* thermal ALD of Mo on Mo(111) from Mo((CH3)3CN)2(N(CH3)2)2, then Si2H6, doses: 10 Pa for 2 s then 100 Pa for 10 s, with 5 s purges: a mean-field microkinetic model on RPBE//rev-vdW-DF2 (worse than guessing on published processes) (remark: this model missed its lab check; the model has no sink for the precursor's carbon, so any that stays limits growth; no growth of Mo, with solid MoSi2 favoured; that may be false, as this functional puts deposition too far uphill) net Mo atom uptake per ALD cycle at 100 °C 0.00 atoms/nm², net Mo atom uptake per ALD cycle at 200 °C 0.00 atoms/nm², net Mo atom uptake per ALD cycle at 300 °C 0.00 atoms/nm², net Mo atom uptake per ALD cycle at 400 °C 0.00 atoms/nm²
* a-Ga-Zn-O (cation ratio Ga:Zn = 1:1), O atom (bonded to 2 Ga and 1 Zn at 1.81 to 1.93 Å), pristine structure from quench run 6: HSE06 on r2SCAN geometries (remark: such values missed their lab check; a learned potential made the glass) ¹⁷O NMR quadrupolar coupling parameter C_Q 5.01 MHz
* a-In-Zn-O (cation ratio In:Zn = 1:2), O atom (bonded to 1 In and 3 Zn; to 2 In and 2 Zn without the defect; 1.51 Å from the defect) at an O vacancy (charge +2; the missing O was bonded to 1 In and 3 Zn; nearest metals Zn at 1.9 Å, Zn at 2.3 Å, In at 2.3 Å, Zn at 2.6 Å and Zn at 2.9 Å): LAK on r2SCAN geometries (remark: such values missed their lab check; a learned potential made the glass; the sign means little, as η is near 1) ¹⁷O NMR quadrupolar coupling parameter C_Q 2.87 MHz
* Si2 Zr1 (space group Cmcm), interstitial W atom (W$_\text{i}$): PBEsol on r2SCAN geometries (remark: not checked against measurements) heat of solution of W from bulk tungsten 2.20 eV
* SiO$_{2}$(101) (α-cristobalite, single SiOH: 4.9 nm⁻²), surface O atom (bonded to Si, and to Ni of the adsorbate; level with the adsorbate-free surface's top heavy atom) beside the adsorbed product of the step O-H* + NiCp2 → O-Ni(C5H5)* + CpH, adsorption density 0.61 nm⁻²: r2SCAN ΔSCF on r2SCAN+rVV10 geometries (remark: its lab check passed, but had no case like this; the product may have lower forms) O 1s BE (vs. E$_{vac}$ of the adsorbate-free surface, one-point calibration to experiment) 536.68 eV, binding energy offset of the oxygen 1s photoemission peak from the substrate's own peak -1.29 eV, O 1s initial-state shift vs. the substrate line -0.48 eV, ΔBE_final(O 1s) vs. substrate peak -0.81 eV
* O1 Zn1 (space group P6$_{3}$mc), WZ, hydrostatic tensile loading: r2SCAN energy change ΔE from the unstrained state at 10.2% average linear strain 378.8 meV per atom
* wz-AlN:Mg,Hf with 8.33% Mg and 8.33% Hf as percentages of all cation sites, biaxially strained (-1%) (0001) film, single Al$_{40}$Mg$_{4}$Hf$_{4}$N$_{48}$ SQS, coherent polarization reversal through the layered hexagonal phase: HSE06 on r2SCAN+rVV10 geometries (remark: not checked against measurements) switching barrier E$_{b}$ 394.8 meV per formula unit
* the gas-phase dissociative ionization e⁻ + Hf(NMe2)(OH) → Hf(OH) + NMe2⁺ (rearranged) + 2 e⁻: B2GP-PLYP-D3(BJ)//ωB97X-D3(BJ) (remark: not checked against measurements) thermodynamic energy threshold E$_{thr}$ at 0 K 9.77 eV
* Bi at an Ti site in a-TiB$_{2}$, sample mean, one value per site: PBEsol on r2SCAN geometries (remark: not checked against measurements; a learned potential made the glass) formation energy of the substitutional atom, bulk Bi and Ti references 5.86 eV
* subsurface O interstitial in tetragonal MoSi$_{2}$(110), Mo/Si-terminated, O coverage 9.3 atoms/nm² (5 per cell), most weakly bound atom at its most stable subsurface site within 2.15 Å of the surface, the rest staying adsorbed: r2SCAN+rVV10 on rescaled rev-vdW-DF2 geometries (remark: the same calculation in rev-vdW-DF2 missed its lab check on pure metals; metastable, as a structure with a displaced host atom lies lower) ΔE relative to on-surface O 0.78 eV
* bare monoclinic ZrO2(-111), Zr atom (bonded to 4 N, and to 2 O of the surface) of intact adsorbed Zr(NMe2)4, coverage 0.75 per nm²: r2SCAN+rVV10 (remark: at best metastable, as a reacted form is lower) distance from Zr to its nearest bonded N neighbour 2.07 Å, largest bond length d(Zr–N) 2.31 Å, minimum Zr–O bond distance to the substrate 2.19 Å, longest Zr–O(surf) bond length 2.39 Å, height relative to the topmost heavy atom of the surface before adsorption 1.7 Å
* amorphous InGaZnO4 with 6.9 OH per nm², loss peak (mostly the O-H stretch of OH bonded to Ga) in the infrared difference spectrum (after less before, reacting groups only, field normal to the surface, 20 cm-1 line width) of the step O-H* + SiMe3(NMe2) → O-SiMe3* + HNMe2, 1.2 nm² cell: r2SCAN+rVV10 (remark: not checked against measurements; one small patch, and a learned potential made the glass; the product may have lower forms) IR int. loss (normalized per cell, height-matched single line) 8.0 km/mol
* zinc-blende GaSb (space group F-43m), vacancy of Ga, net spin 1 μB at charge -2 and 0 μB at charge -3: DD-r2SCAN (remark: depends on the cell's size; such values missed their lab check) vertical luminescence energy for conduction-band electron capture, initial defect charge -2 0.18 eV, vertical optical transition energy for electron ionization at q = -3 0.30 eV, vertical transition energy for radiative hole capture, initial charge state -3 0.41 eV, vertical absorption energy for exciting a valence band electron to the defect at charge -2 0.53 eV
* O-deficient site (V_O) with 2 H added, close to the a-SiO$_{2}$/a-InGaZnO$_{4}$ interface, at a depth of 5.6 Å in amorphous SiO$_{2}$ from interface 2: HISS (remark: one site in one model; a metastable level in HSE06; the same calculation in HSE06 missed its lab check) E$_{t}$ − E$_{v}$ (+2/0), a-InGaZnO$_{4}$ 2.18 eV
* vacancy-compensated Al-doped Pca2₁ HfO$_{2}$, Al on 12.5% of cation sites and vacancies on 3.12% of O sites, Hf$_{28}$Al$_{4}$O$_{62}$ SQS (one configuration), (111) film strained biaxially by 0%, collective polarization reversal with role reversal of polar and spacer layers: r2SCAN (remark: not checked against measurements; a more distorted form of the stress-free polar phase is lower; another path to the same state is lower) switching barrier E$_{b}$ 17.3 meV per formula unit
* parallel bilayer of CdI2-type ZnBr2 on SnSe2 in AbC CaB stacking, stacking sequence read from the bottom up, capital letters denote anions, lattice-matched by strain: rev-vdW-DF2 (remark: not checked against measurements; sensitive to the choice of valence shells) ΔE relative to AbC AbC stacking 64.33 meV per unit cell, interlayer distance between facing atomic planes 3.815 Å
* LiF surface with (100) orientation, ligand transfer F* + In(CH3)3 → CH3* + InF(CH3)2, which hands CH3 to a top Li atom (originally bonded to 5 F), surface area of 1.18 nm² per cell: r2SCAN+rVV10 zero-point energy correction to the pre-reaction adsorption energy 0 eV
* zinc-blende InP (space group F-43m), In on P's site, net spin 3 μB at charge +1 and 2 μB at charge 0: HSE06 (0/+1) charge transition level above the VBM 0.68 eV, (0/+1) charge transition level below the CBM 0.67 eV
* adsorbate-free anatase TiO$_{2}$(001), etch step CF3I(g) → CF3 (on 1 O and 1 Ti) + I (on 1 Ti), with the surface's Ti-O parted (CF3I breaking its C-I bond), surface area of 1.28 nm² per cell: r2SCAN+rVV10 (remark: the surface is metastable, as it has a lower form) interatomic I-C distance in the activated complex (bond cleaved by the reaction) 2.76 Å, lower bound on the barrier's imaginary frequency along the reaction coordinate at the transition state 301 1/cm
* wurtzite AlN (space group P6$_{3}$mc), B-Hf pair (B$_\text{Al}$–Hf$_\text{Al}$), charge 0, spin 1/2, about C1 symmetry, nucleus: Al with 4 N at 1.88 to 1.95 Å, 2.87 Å from the atom with the most spin: r2SCAN on HSE06 geometries (remark: the isotropic part lacks core polarization) ²⁷Al isotropic hyperfine coupling constant 5.58 MHz, ²⁷Al dipolar hyperfine coupling b (A$_{∥}$ = a$_{iso}$ + 2b) 5.62 MHz
* amorphous oxide with a metal composition of In:Ga:Zn = 2:1:1, O atom (bonded to 2 In, 1 Ga and 1 Zn; 3.24 Å from the defect) at an O vacancy holding one H (charge +1; as H on metal; the missing O was bonded to 1 In, 2 Ga and 1 Zn; nearest metals Ga at 1.8 Å, Zn at 1.8 Å, In at 2.2 Å, Ga at 2.9 Å and In at 3.7 Å): r2SCAN (remark: such values missed their lab check; a learned potential made the glass) ¹⁷O NMR quadrupolar coupling parameter C_Q 1.92 MHz, asymmetry parameter η of the electric field gradient tensor 0.84
* surface reaction Si$_{2}$Cl$_{6}$* → SiCl$_{2}$SiCl$_{3}$* + Cl* over PtSi(011), Si-terminated, axes b < a < c, with a preadsorbed Si density of 15.8 per nm², in-plane cell area 1.58 nm²: harmonic transition-state theory on RPBE//rev-vdW-DF2 (remark: the search may have missed a lower arrangement of the layer; DFT didn't follow the whole path; may be too fast, as any rise to the separated fragments isn't counted) log10 of the reaction probability per gas-surface collision at 300 °C -16.5
* Ru1 Si1 (space group Pm-3m), under isotropic tensile stress: RPBE (remark: past the first instability in r2SCAN) σ$_{hyd}$ (tensile, mean linear strain 6%) 28.0 GPa, σ$_{hyd}$ (tensile, mean linear strain 8%) 32.2 GPa, σ$_{hyd}$ (tensile, mean linear strain 10%) 34.7 GPa, σ$_{hyd}$ (tensile, mean linear strain 12%) 36.0 GPa, σ$_{hyd}$ (tensile, mean linear strain 14%) 36.4 GPa, σ$_{hyd}$ (tensile, mean linear strain 16%) 36.1 GPa
* amorphous oxide with a metal composition of In:Ga:Zn = 2:3:1, In atom (bonded to 5 O; 2.74 Å from the defect) at an O vacancy holding two H (charge +2; as one H on metal and a hydroxyl; the missing O was bonded to 2 In and 2 Ga; nearest metals Ga at 1.9 Å, Ga at 2.4 Å, In at 2.5 Å, In at 3.0 Å and In at 3.4 Å): r2SCAN (remark: not checked against measurements; a learned potential made the glass; without the cell's charged background, about 0.2 eV higher per unit of positive charge; with the core hole its sign may differ) initial-state ΔBE(In 1s) vs. the In mean in the defect-free film 0.20 eV, In 1s binding energy shift without final-state effects, relative to the same atom in the absence of the defect 0.52 eV